When ZrCuAs2 [P4/nmm] is calculated with r²SCAN, the computed bandgap is 0.00 eV.
When tetragonal Pb2WMoO8 [I-4] is calculated with G0W0 with spin-orbit coupling, the computed bandgap is 4.35 eV.